Calculated properties

Task: estimate the r²SCAN+rVV10 result for Cs₂As₆Te in P1, no. 1.
Answer: shear modulus 6 GPa and Young's modulus 14 GPa